## GeBiSbTe4, arsenic substituting for tellurium (AsTe) (next to 3 Bi and 3 Sb) in a sheet, 25% As doping
r²SCAN results
computed widest gap near the Fermi level: 0.752 eV
computed gap between filled and empty levels: 0.000 eV

## Si3P4 [I-43d], neutral P-on-Si antisite, 28-atom cell, Si-rich
PBE results
defect formation energy: 0.6 eV

## InTa4Te4Se4 [No. 216], (001) surface, 11.0 Å thin film
PBEsol results
surface energy: 0.3 J/m2

## zinc cadmium telluride (ZnCd3Te4) [No. 215]
LDA (VWN) results
remark: doubtful: it includes the strain energy of another functional's geometry
energy of mixing from CdTe and ZnTe in the F-43m structure: 6.599 meV/atom

## scandium indium nitride (Sc3In2N5) [No. 166], neutral vacancy on the nitrogen sublattice (VN) (site 3 of 3), supercell size: 30 atoms
PBEsol results
remark: doubtful
net spin moment of the cell: 0.398 μB
largest spin moment on one atom: 0.055 μB

## K5Cl3Br2 [No. 71], (100) surface, 6.7 Å thin film
PBEsol results
ionization energy: 5.6 eV

## BiSbSeTe2 [No. 160], two-dimensional structure, 3 ML
r²SCAN results
remark: doubtful
electron affinity: 4.4 eV

## barium strontium manganese oxide (Ba3SrMn4O12) [No. 164]
PBE results
remark: not the ground state
mean electron mass: 0.68 m_e